1. beta-lithium gallate: r²SCAN density 4.21 g/cc, formation energy with respect to competing phases -87 meV per atom, cohesive energy 4.74 eV atom⁻¹; vs experiment: density 4.187 g/cm³ (orthorhombic, point group mm2, single crystal)
2. AgMn<sub>16</sub>Rh<sub>15</sub>Si<sub>16</sub> (space group Cm): r²SCAN formation energy -0.67 eV atom⁻¹
3. Nb<sub>4</sub>O<sub>12</sub>Sr<sub>3</sub> (space group Im-3), (100) slab: r²SCAN γ<sub>surf</sub> 1.14 J m-2
4. CuTeY<sub>2</sub> (space group Cmcm): r2SCAN+rVV10 calculated E<sub>g</sub> 0.00 eV
5. LaScSe<sub>3</sub> (space group Pnma): HSE06+D3 average volume per atom 23.2 Å³/atom
6. B<sub>2</sub>MgNi<sub>3</sub> (space group P6<sub>4</sub>22), (10-10) slab, non-spin-polarized: r²SCAN γ<sub>surf</sub> 2.05 J m-2
7. Ga<sub>2</sub>Mg<sub>3</sub>Sr (space group C2/m), (001) slab: r²SCAN γ<sub>surf</sub> 0.81 J m-2
8. Ba<sub>2</sub>GeSe (space group Cmcm): r2SCAN+rVV10 formation energy -1.53 eV atom⁻¹
9. Cs<sub>2</sub>GeHgTe<sub>4</sub> (space group I-42m): HSEsol magnetic moment per atom 0.00 μB/atom
10. defect chalcopyrite Al<sub>2</sub>CdTe<sub>4</sub>, elements: metals: r²SCAN formation energy E<sub>f</sub> of the most favorable swap defect between two different elements 0.48 eV
11. 1T-molybdenum disulfide, (10-13) slab: r2SCAN+rVV10 (remark: perhaps lowered by a distortion) γ<sub>surf</sub> 0.29 J m-2
12. Al<sub>3</sub>Fe<sub>8</sub> (space group R-3m): GGA-PBEsol modulus of rigidity (G) 89 GPa, modulus of elasticity in tension 230 GPa
13. IrO<sub>12</sub>Sc<sub>6</sub> (space group R-3), neutral V<sub>O</sub>, μ_O at the O-rich limit: r²SCAN E<sub>form</sub> 2.30 eV
14. ordered Rb<sub>0.75</sub>Na<sub>0.25</sub> (space group P6<sub>3</sub>/mmc): r2SCAN+rVV10 modulus of rigidity (G) 1 GPa, modulus of elasticity in tension 3 GPa
15. thulium(III) sulfide (space group P2<sub>1</sub>/m), (10-1) slab: r²SCAN γ<sub>surf</sub> 0.77 J m-2
16. Cu<sub>16</sub>NbO<sub>24</sub>Sr<sub>7</sub> (space group P1): r2SCAN+U (remark: the magnetic order is undecided) site magnetic moment (max.) 0.60 μB, saturation magnetisation μ_0M_s 0.05 T
17. trirutile magnesium antimonate: G0W0@r2SCAN calculated difference between the direct and fundamental G0W0 band gaps without excitonic effects 0.00 eV
18. ordered CdTe<sub>0.25</sub>S<sub>0.75</sub> (space group P-43m): G0W0@r2SCAN calculated G0W0 band gap 1.88 eV
19. AlHf<sub>7</sub>N<sub>16</sub>Sr<sub>8</sub> (space group C2/m), (12-1) slab: r²SCAN work function φ 3.28 eV
20. ordered Ta<sub>0.5</sub>Nb<sub>0.5</sub>C (space group R-3m), W in dilute solid solution: r²SCAN dilute heat of solution of W 0.50 eV, enthalpy of dissolution per W atom at saturation 0.85 eV, lattice volume change per dissolved tungsten atom -2.0 Å^3
21. gold(III) phosphate (space group C2/c): r²SCAN modulus of rigidity (G) 19 GPa, modulus of elasticity in tension 47 GPa
22. AuNa<sub>2</sub> (space group I4/mcm), (310) slab: r²SCAN γ<sub>surf</sub> 0.44 J m-2
23. pyrophanite (MnTiO3) (space group R-3): r2SCANh calculated E<sub>g</sub> 3.09 eV
24. 2H-SiC (space group P63mc), V on Si's site: the study of a defect in HSE06 (with r2SCAN's lattice and size correction) HSE06 donor charge transition level below the conduction band minimum 2.19 eV, E<sub>A</sub> − E<sub>VBM</sub> of the defect (HSE06) 1.90 eV, min(E<sub>T</sub> − E<sub>V</sub>, E<sub>C</sub> − E<sub>T</sub>) for the deepest defect level in HSE06 1.26 eV